Mo1 Nb4 W1 [No. 65] / r2SCAN (remark: metallic, and in good metals electrons carry most of the heat) / ratio of bulk to shear moduli (K/G): 4.26 / speed of sound (longitudinal): 5.09 km s⁻¹ / speed of sound (transverse waves): 2.15 km s⁻¹ / average speed of sound: 2.43 km s⁻¹ / T<sub>Debye</sub>: 281 K / κ<sub>L</sub>,min: 0.79 W/mK
trirutile ZnTa<sub>2</sub>O<sub>6</sub> / r2SCAN / electron band mass: 1.90 m_0
Co2 Sb2 Sc1 Ti1 [No. 31] / r2SCAN / plasma energy ħω_p: 2.11 eV / rms band velocity at the Fermi level: 1.73 ×10⁵ m/s / ρ<sub>0λ</sub> product: 21.1 ×10⁻¹⁶ Ω m² / smallest intraband plasma frequency: 1.93 eV / ħω_p (max): 2.38 eV / ρλ product along the best axis: 16.5 ×10⁻¹⁶ Ω m²
Mg2 P2 Rh5 Zn1 [No. 127] / r2SCAN / magnitude of the Zn quadrupole coupling constant: 2.76 MHz / highest-frequency Zn NQR line: 0.828 MHz / V<sub>zz</sub> at the P nucleus: -2.80 ×10²¹ V/m² / (V<sub>xx</sub> − V<sub>yy</sub>)/V<sub>zz</sub> at the P site: 0.45
Cl4 Cs1 Nb1 O1 [No. 5] / r2SCAN+rVV10 / electron band mass: 4.00 m_0
At1 Cs1 O6 Pt1 [No. 149] / r2SCAN / m<sub>n</sub>* parallel to the (001) plane: 6.9 m_0 / m<sub>e</sub>* along c: 2.9 m_0
MgHfRhZn [F-43m] / r2SCAN / average QTAIM atomic volume of Mg: 5.5 Å³ / average QTAIM atomic volume of Hf: 14.7 Å³ / average QTAIM atomic volume of Rh: 26.7 Å³ / average QTAIM atomic volume of Zn: 19.2 Å³
Nb1 Sn2 Ti5 [No. 115] / r2SCAN / intensity reflection coefficient at 450 nm: 51 % / intensity reflection coefficient at 550 nm: 54 % / intensity reflection coefficient at 633 nm: 57 % / intensity reflection coefficient at 650 nm: 57 %
K2AuU2Se6 [C2/m] / r2SCAN+rVV10 shifted to the HSE06 gap / refractive index for 589 nm light polarised at an angle of 8° to the b-axis: 1.90 / refractive index n at 38° from [100] (λ = 589 nm): 2.32 / n(589 nm) at 23° from c: 2.61
B10 Ca1 H4 Li4 O20 [No. 30] / r2SCAN / ratio of bulk to shear moduli (K/G): 1.59 / speed of sound (longitudinal): 7.12 km s⁻¹ / speed of sound (transverse waves): 4.16 km s⁻¹ / average speed of sound: 4.62 km s⁻¹ / T<sub>Debye</sub>: 668 K / κ<sub>L</sub>,min: 2.0 W/mK
C<sub>12</sub>H<sub>6</sub>N<sub>4</sub>O<sub>2</sub>Zn [No. 7] / r2SCAN+rVV10 / conduction-band density-of-states effective mass: 7.2 m_0 / effective DOS N<sub>c</sub> (T = 300 K): 4.8e+20 per cm³ / E<sub>CB2</sub> − E<sub>CB1</sub>: 0.03 eV / effective hole mass: 2.1 m_0 / hole density-of-states effective mass: 2.5 m_0 / valence band effective density of states N<sub>v</sub> at room temperature: 1e+20 per cm³
Nd3 O12 Ti4 [No. 62] / r2SCAN+U / effective mass of electrons along the crystallographic b axis: 1.2 m_0 / m<sub>e</sub>* along c: 3.0 m_0 / electron m* (∥ a): 5.4 m_0